CoIrAl2 in P4/mmm by r2SCAN => cobalt 3d occupation number per atom 8.0, occupied Co 3d band centre relative to E_F -2.00 eV, iridium 5d occupation number per atom 8.2, occupied Ir 5d band centre relative to E_F -3.83 eV, aluminum 3p occupation number per atom 2.2, occupied Al 3p band centre relative to E_F -4.80 eV
Rb2NaMgBr5 in Cmc2_1 by r2SCAN+rVV10 => Bader partial charge averaged over Rb sites 0.84 e, Bader partial charge averaged over Na sites 0.86 e, Bader partial charge averaged over Mg sites 1.72 e, Bader partial charge averaged over Br sites -0.85 e